DFT results

amorphous In-Ga-O with In:Ga = 1:2, O atom (bonded to 2 In and 1 Ga; 3.25 Å from the defect) at interstitial H (charge -1; as a hydroxyl; nearest metals Ga at 2.5 Å, In at 2.6 Å, Ga at 2.8 Å, In at 2.9 Å and Ga at 2.9 Å) | DFT (r2SCAN) (remark: not checked against measurements; a learned potential made the glass; metals trap two of the electrons, and in HSE06 such forms are almost never as stable as charge +1; includes a lasting rearrangement of the glass; without the cell's charged background, about 0.2 eV higher per unit of positive charge; with the core hole its sign may differ) | initial-state O 1s binding-energy shift (relative to its element's mean in the defect-free film): -0.17 eV | initial-state O 1s binding-energy shift (relative to the same atom without the defect): -0.23 eV
amorphous In-Ga-O with In:Ga = 1:5, O atom (bonded to 1 In and 2 Ga; 3.69 Å from the defect) at an O vacancy (charge +2; the missing O was bonded to 1 In and 2 Ga; nearest metals Ga at 2.1 Å, In at 2.3 Å, Ga at 3.1 Å, Ga at 3.5 Å and In at 3.6 Å) | DFT (r2SCAN) (remark: not checked against measurements; a learned potential made the glass; without the cell's charged background, about 0.2 eV higher per unit of positive charge; with the core hole its sign may differ) | initial-state O 1s binding-energy shift (relative to its element's mean in the defect-free film): -0.07 eV | initial-state O 1s binding-energy shift (relative to the same atom without the defect): 0.19 eV
amorphous Ga-Zn oxide (Ga:Zn = 2:1), O atom (bonded to 2 Ga and 1 Zn; 2.62 Å from the defect) at an O vacancy holding one H (charge +1; as H on metal; the missing O was bonded to 2 Ga and 1 Zn; nearest metals Ga at 2.1 Å, Zn at 2.4 Å, Ga at 2.5 Å, Ga at 2.6 Å and Zn at 3.2 Å) | DFT (r2SCAN) (remark: not checked against measurements; a learned potential made the glass; without the cell's charged background, about 0.2 eV higher per unit of positive charge; with the core hole its sign may differ) | initial-state O 1s binding-energy shift (relative to its element's mean in the defect-free film): 0.11 eV | initial-state O 1s binding-energy shift (relative to the same atom without the defect): 0.14 eV